wurtzite-derived Mg2N3P; r²SCAN; F_vib(50 K): 95 meV/atom; F_vib(100 K): 94 meV/atom; F_vib(200 K): 90 meV/atom; F_vib(298 K): 80 meV/atom; F_vib(600 K): 20 meV/atom; F_vib(1000 K): -111 meV/atom